DFT results

orthorhombic Cu₂SiSeS₂ (Imm2, No. 44); r²SCAN; compression modulus: 82 GPa